First-principles data

Compound  Space group  Functional  Formation enthalpy [eV/atom]
Sn3Zn4Ag4O12  R3m  HSE06 hybrid DFT  -1.16
CuMgO2  Cmme  HSE06 hybrid DFT  -1.71
GaInTe2  Pbca  r2SCAN+rVV10  -0.42
Sn2Mg5  Ibam  r2SCAN meta-GGA  -0.14
Sc8RbCl8  R-3m  DFT (PBEsol)  -1.51
Ni5Ge2  Cmmm  r2SCAN meta-GGA  -0.21
AlBe2HgCuTe5  C222  r2SCAN meta-GGA  -0.36
WVAs4  C2/m  r2SCAN meta-GGA  -0.27
Rb8PtTe3  Pm-3m  HSE06+D3  -0.82
Ti2Rb2O5  Pbam  r2SCAN meta-GGA  -2.80
InZn4Cd11PTe15  Cm  HSEsol  -0.51
HgSO3F2  P2_1/c  HSE06+D3  -1.38
Sc4Ti3WN8  R-3m  r2SCAN meta-GGA  -1.86
K2MnPt9Si5  C2  r2SCAN meta-GGA  -0.67
Zn2PI  I-42d  r2SCAN meta-GGA  -0.45
AlPd5Ni4Ti2  P4/mmm  r2SCAN meta-GGA  -0.53